MoWSe3S [P-6m2, #187] by r²SCAN+SOC (remark: The undoped crystal's own electrons and holes change the coefficient by 10 μV/K or more up to 10¹⁸ per cm³ at 600 K and up to 10¹⁹ at 900 K, and the second set's often at heavier doping and lower temperature too. Those values, of which some even have their sign reversed, hang on the gap, and on giving electrons and holes the same relaxation time. r2SCAN usually makes a gap too narrow. HSE06 gives these bands a gap of 0.79 eV) -> intrinsic thermopower at room temperature with a scattering rate proportional to the density of states -287 μV K⁻¹, intrinsic thermopower at 600 K with a scattering rate proportional to the density of states -314 μV K⁻¹, intrinsic thermopower at 900 K with a scattering rate proportional to the density of states -262 μV K⁻¹
MgKSb [P4/nmm, #129] by r²SCAN+SOC -> intrinsic thermopower at 900 K with a scattering rate proportional to the density of states -751 μV K⁻¹
RuBiSe [P21/c, #14] by HSE06+SOC -> intrinsic thermopower at 600 K with a scattering rate proportional to the density of states -43 μV K⁻¹, intrinsic thermopower at 900 K with a scattering rate proportional to the density of states -134 μV K⁻¹
C9H9Br2CuN2 [C2/m, #12] by r²SCAN+SOC (remark: The undoped crystal's own electrons and holes change the coefficient by 10 μV/K or more up to 10¹⁹ per cm³ at 300 K, up to 10²¹ at 600 K and up to 10²¹ at 900 K, and the second set's often at heavier doping and lower temperature too. Those values, of which some even have their sign reversed, hang on the gap, and on giving electrons and holes the same relaxation time. r2SCAN usually makes a gap too narrow. HSE06 gives these bands a gap of 1.19 eV; The holes are so heavy that they may hop rather than move in bands, which the calculation assumes) -> intrinsic thermopower at room temperature with a scattering rate proportional to the density of states -486 μV K⁻¹, intrinsic thermopower at 600 K with a scattering rate proportional to the density of states -286 μV K⁻¹, intrinsic thermopower at 900 K with a scattering rate proportional to the density of states -234 μV K⁻¹
ScBiO4 [Cmmm, #65] by HSE06+SOC -> intrinsic thermopower at 900 K with a scattering rate proportional to the density of states -1016 μV K⁻¹
ZrSe2S [P21/m, #11] by r²SCAN+SOC (remark: The undoped crystal's own electrons and holes change the coefficient by 10 μV/K or more up to 10¹⁸ per cm³ at 600 K and up to 10¹⁹ at 900 K, and the second set's often at heavier doping and lower temperature too. Those values, of which some even have their sign reversed, hang on the gap, and on giving electrons and holes the same relaxation time. r2SCAN usually makes a gap too narrow. HSE06 gives these bands a gap of 1.25 eV) -> intrinsic thermopower at 600 K with a scattering rate proportional to the density of states -676 μV K⁻¹, intrinsic thermopower at 900 K with a scattering rate proportional to the density of states -476 μV K⁻¹
ScCuSrTe2S [Cmcm, #63] by r²SCAN+SOC (remark: The undoped crystal's own electrons and holes change the coefficient by 10 μV/K or more up to 10¹⁸ per cm³ at 600 K and up to 10¹⁹ at 900 K, and the second set's often at heavier doping and lower temperature too. Those values hang on the gap, and on giving electrons and holes the same relaxation time. r2SCAN usually makes a gap too narrow. HSE06 gives these bands a gap of 0.90 eV) -> intrinsic thermopower at room temperature with a scattering rate proportional to the density of states 160 μV K⁻¹, intrinsic thermopower at 600 K with a scattering rate proportional to the density of states 20 μV K⁻¹, intrinsic thermopower at 900 K with a scattering rate proportional to the density of states -14 μV K⁻¹
AgAsSe2 [R-3m, #166] by HSE06+SOC -> intrinsic thermopower at room temperature with a scattering rate proportional to the density of states -476 μV K⁻¹, intrinsic thermopower at 600 K with a scattering rate proportional to the density of states -261 μV K⁻¹, intrinsic thermopower at 900 K with a scattering rate proportional to the density of states -182 μV K⁻¹
ZnBa2Sb2 [Ibam, #72] by r²SCAN+SOC (remark: The undoped crystal's own electrons and holes change the coefficient by 10 μV/K or more up to 10¹⁹ per cm³ at 600 K and up to 10¹⁹ at 900 K, and the second set's often at heavier doping and lower temperature too. Those values hang on the gap, and on giving electrons and holes the same relaxation time. r2SCAN usually makes a gap too narrow. HSE06 gives these bands a gap of 0.58 eV) -> intrinsic thermopower at room temperature with a scattering rate proportional to the density of states 390 μV K⁻¹, intrinsic thermopower at 600 K with a scattering rate proportional to the density of states 181 μV K⁻¹, intrinsic thermopower at 900 K with a scattering rate proportional to the density of states 97 μV K⁻¹
InPt2Hf2Sb [I-42d, #122] by r²SCAN+SOC (remark: The undoped crystal's own electrons and holes change the coefficient by 10 μV/K or more up to 10¹⁸ per cm³ at 900 K, and the second set's often at heavier doping and lower temperature too. Those values hang on the gap, and on giving electrons and holes the same relaxation time. HSE06 gives these bands a gap of 1.10 eV) -> intrinsic thermopower at 600 K with a scattering rate proportional to the density of states 199 μV K⁻¹, intrinsic thermopower at 900 K with a scattering rate proportional to the density of states 94 μV K⁻¹
InAgS2 [R-3m, #166] by r²SCAN+SOC (remark: The undoped crystal's own electrons and holes change the coefficient by 10 μV/K or more up to 10¹⁹ per cm³ at 600 K and up to 10²⁰ at 900 K, and the second set's often at heavier doping and lower temperature too. Those values, of which some even have their sign reversed, hang on the gap, and on giving electrons and holes the same relaxation time. r2SCAN usually makes a gap too narrow. HSE06 gives these bands a gap of 0.90 eV) -> intrinsic thermopower at room temperature with a scattering rate proportional to the density of states -630 μV K⁻¹, intrinsic thermopower at 600 K with a scattering rate proportional to the density of states -342 μV K⁻¹, intrinsic thermopower at 900 K with a scattering rate proportional to the density of states -249 μV K⁻¹
Ba2GeAs2 [P21/c, #14] by r²SCAN+SOC (remark: The undoped crystal's own electrons and holes change the coefficient by 10 μV/K or more up to 10¹⁸ per cm³ at 600 K and up to 10¹⁹ at 900 K, and the second set's often at heavier doping and lower temperature too. Those values, of which some even have their sign reversed, hang on the gap, and on giving electrons and holes the same relaxation time. r2SCAN usually makes a gap too narrow. HSE06 gives these bands a gap of 0.91 eV) -> intrinsic thermopower at 600 K with a scattering rate proportional to the density of states -29 μV K⁻¹, intrinsic thermopower at 900 K with a scattering rate proportional to the density of states -133 μV K⁻¹
Pd2BaS4 [P21/m, #11] by r²SCAN+SOC (remark: The undoped crystal's own electrons and holes change the coefficient by 10 μV/K or more up to 10¹⁸ per cm³ at 900 K, and the second set's often at heavier doping and lower temperature too. Those values hang on the gap, and on giving electrons and holes the same relaxation time. r2SCAN usually makes a gap too narrow. HSE06 gives these bands a gap of 1.78 eV) -> intrinsic thermopower at 600 K with a scattering rate proportional to the density of states -860 μV K⁻¹, intrinsic thermopower at 900 K with a scattering rate proportional to the density of states -586 μV K⁻¹
rocksalt ScSb [Fm-3m, #225] by r²SCAN+SOC (remark: The undoped crystal's own electrons and holes change the coefficient by 10 μV/K or more up to 10²¹ per cm³ at 300 K, up to 10²¹ at 600 K and up to 10²¹ at 900 K, and the second set's often at heavier doping and lower temperature too. Those values, of which some even have their sign reversed, hang on the overlap, and on giving electrons and holes the same relaxation time. r2SCAN can close a real gap. HSE06 gives these bands no gap) -> intrinsic thermopower at room temperature with a scattering rate proportional to the density of states 0 μV K⁻¹, intrinsic thermopower at 600 K with a scattering rate proportional to the density of states 0 μV K⁻¹, intrinsic thermopower at 900 K with a scattering rate proportional to the density of states 1 μV K⁻¹
LaSiP3 [P21/c, #14] by HSE06+SOC -> intrinsic thermopower at 900 K with a scattering rate proportional to the density of states -613 μV K⁻¹
BiOS [I4/mmm, #139] by r²SCAN+SOC (remark: The undoped crystal's own electrons and holes change the coefficient by 10 μV/K or more up to 10¹⁹ per cm³ at 600 K and up to 10²⁰ at 900 K, and the second set's often at heavier doping and lower temperature too. Those values hang on the gap, and on giving electrons and holes the same relaxation time. r2SCAN usually makes a gap too narrow. HSE06 gives these bands a gap of 0.92 eV) -> intrinsic thermopower at room temperature with a scattering rate proportional to the density of states -814 μV K⁻¹, intrinsic thermopower at 600 K with a scattering rate proportional to the density of states -422 μV K⁻¹, intrinsic thermopower at 900 K with a scattering rate proportional to the density of states -290 μV K⁻¹
Ba3AlP3 [Cmce] by r²SCAN+SOC (remark: The undoped crystal's own electrons and holes change the coefficient by 10 μV/K or more up to 10¹⁸ per cm³ at 900 K, and the second set's often at heavier doping and lower temperature too. Those values hang on the gap, and on giving electrons and holes the same relaxation time. r2SCAN usually makes a gap too narrow. HSE06 gives these bands a gap of 1.31 eV) -> intrinsic thermopower at 600 K with a scattering rate proportional to the density of states -654 μV K⁻¹, intrinsic thermopower at 900 K with a scattering rate proportional to the density of states -473 μV K⁻¹
Ag2BO2F [Cmcm] by r²SCAN+SOC -> intrinsic thermopower at 900 K with a scattering rate proportional to the density of states -832 μV K⁻¹
MgZn2As2 [P-3m1] by r²SCAN+SOC (remark: The undoped crystal's own electrons and holes change the coefficient by 10 μV/K or more up to 10¹⁹ per cm³ at 600 K and up to 10²⁰ at 900 K, and the second set's often at heavier doping and lower temperature too. Those values, of which some even have their sign reversed, hang on the gap, and on giving electrons and holes the same relaxation time. r2SCAN usually makes a gap too narrow. HSE06 gives these bands a gap of 0.58 eV) -> intrinsic thermopower at room temperature with a scattering rate proportional to the density of states -449 μV K⁻¹, intrinsic thermopower at 600 K with a scattering rate proportional to the density of states -318 μV K⁻¹, intrinsic thermopower at 900 K with a scattering rate proportional to the density of states -243 μV K⁻¹
GeIrTe [P21/c, #14] by r²SCAN+SOC (remark: The undoped crystal's own electrons and holes change the coefficient by 10 μV/K or more up to 10¹⁸ per cm³ at 900 K, and the second set's often at heavier doping and lower temperature too. Those values hang on the gap, and on giving electrons and holes the same relaxation time. r2SCAN usually makes a gap too narrow. HSE06 gives these bands a gap of 1.32 eV) -> intrinsic thermopower at 600 K with a scattering rate proportional to the density of states -86 μV K⁻¹, intrinsic thermopower at 900 K with a scattering rate proportional to the density of states 42 μV K⁻¹
RhSi3P3 [P21, #4] by r²SCAN+SOC -> intrinsic thermopower at 900 K with a scattering rate proportional to the density of states -46 μV K⁻¹
BeSiP2 [I-42d] by r²SCAN+SOC -> intrinsic thermopower at 900 K with a scattering rate proportional to the density of states -290 μV K⁻¹
AgIO4 [I41/a] by r²SCAN+SOC (remark: The undoped crystal's own electrons and holes change the coefficient by 10 μV/K or more up to 10¹⁸ per cm³ at 300 K, up to 10²⁰ at 600 K and up to 10²¹ at 900 K, and the second set's often at heavier doping and lower temperature too. Those values, of which some even have their sign reversed, hang on the gap, and on giving electrons and holes the same relaxation time. r2SCAN usually makes a gap too narrow. HSE06 gives these bands a gap of 1.62 eV; The holes are so heavy that they may hop rather than move in bands, which the calculation assumes) -> intrinsic thermopower at room temperature with a scattering rate proportional to the density of states -617 μV K⁻¹, intrinsic thermopower at 600 K with a scattering rate proportional to the density of states -284 μV K⁻¹, intrinsic thermopower at 900 K with a scattering rate proportional to the density of states -185 μV K⁻¹
In2Te5(I) [Cc, #9] by r²SCAN+SOC (remark: The undoped crystal's own electrons and holes change the coefficient by 10 μV/K or more up to 10¹⁸ per cm³ at 900 K, and the second set's often at heavier doping and lower temperature too. Those values hang on the gap, and on giving electrons and holes the same relaxation time. r2SCAN usually makes a gap too narrow. HSE06 gives these bands a gap of 1.22 eV) -> intrinsic thermopower at 600 K with a scattering rate proportional to the density of states -705 μV K⁻¹, intrinsic thermopower at 900 K with a scattering rate proportional to the density of states -474 μV K⁻¹
SnAg2Te2Se [Cmc21, #36] by r²SCAN+SOC (remark: The undoped crystal's own electrons and holes change the coefficient by 10 μV/K or more up to 10¹⁹ per cm³ at 300 K, up to 10²⁰ at 600 K and up to 10²⁰ at 900 K, and the second set's often at heavier doping and lower temperature too. Those values, of which some even have their sign reversed, hang on the gap, and on giving electrons and holes the same relaxation time. r2SCAN usually makes a gap too narrow. HSE06 gives these bands a gap of 0.37 eV) -> intrinsic thermopower at room temperature with a scattering rate proportional to the density of states -166 μV K⁻¹, intrinsic thermopower at 600 K with a scattering rate proportional to the density of states -83 μV K⁻¹, intrinsic thermopower at 900 K with a scattering rate proportional to the density of states -65 μV K⁻¹
rocksalt CaTe [Fm-3m, #225] by r²SCAN+SOC -> intrinsic thermopower at 900 K with a scattering rate proportional to the density of states -3 μV K⁻¹
PtSrO3 [Cmcm, #63] by r²SCAN+SOC (remark: The undoped crystal's own electrons and holes change the coefficient by 10 μV/K or more up to 10¹⁸ per cm³ at 900 K, and the second set's often at heavier doping and lower temperature too. Those values hang on the gap, and on giving electrons and holes the same relaxation time. r2SCAN usually makes a gap too narrow. HSE06 gives these bands a gap of 2.86 eV) -> intrinsic thermopower at 900 K with a scattering rate proportional to the density of states -250 μV K⁻¹
OsZrSi [Pnma, #62] by r²SCAN+SOC (remark: The undoped crystal's own electrons and holes change the coefficient by 10 μV/K or more up to 10²⁰ per cm³ at 300 K, up to 10²¹ at 600 K and up to 10²¹ at 900 K, and the second set's often at heavier doping and lower temperature too. Those values, of which some even have their sign reversed, hang on the overlap, and on giving electrons and holes the same relaxation time. HSE06 gives these bands a gap of 0.02 eV) -> intrinsic thermopower at room temperature with a scattering rate proportional to the density of states 12 μV K⁻¹, intrinsic thermopower at 600 K with a scattering rate proportional to the density of states -3 μV K⁻¹, intrinsic thermopower at 900 K with a scattering rate proportional to the density of states -20 μV K⁻¹
C15b Laves phase SnCu4Mg by HSE06+SOC -> intrinsic thermopower at room temperature with a scattering rate proportional to the density of states -3 μV K⁻¹, intrinsic thermopower at 600 K with a scattering rate proportional to the density of states -8 μV K⁻¹, intrinsic thermopower at 900 K with a scattering rate proportional to the density of states -13 μV K⁻¹
MoW2S6 [P3m1, #156] by HSE06+SOC -> intrinsic thermopower at 900 K with a scattering rate proportional to the density of states 177 μV K⁻¹
Au2Tl2P2Se6 [C2/m, #12] by HSE06+SOC -> intrinsic thermopower at 900 K with a scattering rate proportional to the density of states -772 μV K⁻¹
CuP10 [P-1] by r²SCAN+SOC (remark: The undoped crystal's own electrons and holes change the coefficient by 10 μV/K or more up to 10¹⁸ per cm³ at 900 K, and the second set's often at heavier doping and lower temperature too. Those values hang on the gap, and on giving electrons and holes the same relaxation time. r2SCAN usually makes a gap too narrow. HSE06 gives these bands a gap of 1.67 eV) -> intrinsic thermopower at 600 K with a scattering rate proportional to the density of states -580 μV K⁻¹, intrinsic thermopower at 900 K with a scattering rate proportional to the density of states -288 μV K⁻¹